DFT results

We ran r²SCAN on Pb substituting for Ga in Ga<sub>2</sub>Si<sub>2</sub>O<sub>7</sub> (space group C2/m) (1 in 8) and found that its lattice constant a is 6.391 Å, its lattice constant b is 8.163 Å, its lattice constant c is 4.647 Å, its mean distance from the doped site to its 6 nearest neighbours is 2.396 Å and its change in volume per atom is 2.659 %.
When Si substituting for As (site 5 of 5) in In6AlP2As5 (space group R3m) (6.67% Si) is calculated with r²SCAN, the lattice constant a is 4.237 Å, the lattice constant c is 72.52 Å, the mean distance from the doped site to its 4 nearest neighbours is 2.517 Å and the change in volume per atom is -0.069 %.
When Ag substituting for Pd (5-fold site) in Sr<sub>3</sub>Pd<sub>4</sub>Sn<sub>7</sub> (space group P-1) (1 in 8) is calculated with r²SCAN, the lattice constant a is 4.611 Å, the lattice constant b is 8.977 Å, the lattice constant c is 9.190 Å, the mean distance from the doped site to its 5 nearest neighbours is 2.844 Å and the change in volume per atom is 0.969 %.
We ran r²SCAN on Cd substituting for Bi in Ba2BiTaO6 (space group R-3) (1 in 7) and found that its lattice constant a is 6.063 Å, its lattice constant c is 14.69 Å, its mean distance from the doped site to its 6 nearest neighbours is 2.313 Å and its change in volume per atom is -1.188 %.
We ran r²SCAN on N substituting for O (site 4 of 6) in In<sub>2</sub>CrMnO<sub>6</sub> (space group P1) (1 in 18) and found that its lattice constant a is 5.196 Å, its lattice constant b is 5.274 Å, its lattice constant c is 5.428 Å, its mean distance from the doped site to its 4 nearest neighbours is 2.073 Å and its change in volume per atom is -1.113 %.
We ran r²SCAN on Nb substituting for Zr (site 1 of 4) in Zr<sub>5</sub>Te<sub>6</sub> (space group P-3m1) (1 in 15) and found that its lattice constant a is 11.78 Å, its lattice constant c is 7.149 Å, its mean distance from the doped site to its 6 nearest neighbours is 2.964 Å and its change in volume per atom is -0.692 %.
When Sr substituting for La (next to 8 La, 2 Ru and 2 Sn) in La<sub>4</sub>RuSn (space group C2/c) (1 in 16) is calculated with r²SCAN (remark: doubtful: the cells may differ in a second way, such as a distortion that only some of them made, so their differences needn't come from the stated change), the lattice constant a is 9.155 Å, the lattice constant b is 14.58 Å, the lattice constant c is 6.423 Å and the change in volume per atom is 1.326 %.
We ran r²SCAN on ordered Mg<sub>0.75</sub>Zn<sub>0.25</sub>Cu<sub>2</sub> (space group Cm) and found that its lattice constant a is 8.483 Å, its lattice constant b is 4.894 Å and its lattice constant c is 8.423 Å.
We ran HSE on Cd<sub>3</sub>ZnSTe<sub>3</sub> (space group Amm2) and found that its lattice constant a is 4.422 Å, its lattice constant b is 8.958 Å and its lattice constant c is 12.57 Å.
When Si substituting for C in Ti<sub>3</sub>AlC (space group Cmcm) (1 in 6) is calculated with r²SCAN, the lattice constant a is 3.181 Å, the lattice constant b is 10.76 Å, the lattice constant c is 8.674 Å, the mean distance from the doped site to its 6 nearest neighbours is 2.366 Å and the change in volume per atom is 3.433 %.
When Sb substituting for Te in HfVS2Te2 (space group P2/m) (1 in 8) is calculated with r2SCAN+D3(BJ), the lattice constant a is 6.274 Å, the lattice constant b is 3.547 Å, the lattice constant c is 6.478 Å, the mean distance from the doped site to its 3 nearest neighbours is 2.937 Å and the change in volume per atom is -0.558 %.
We ran GGA-PBEsol on a (100) thin film of Ti<sub>2</sub>RuSi<sub>2</sub> (about 9 Å thick (on the ordered crystal's own axes)) and found that its lattice constant a is 3.779 Å, its lattice constant b is 6.148 Å, its mean distance to the nearest neighbour is 2.458 Å and its height between the outermost atoms is 8.124 Å.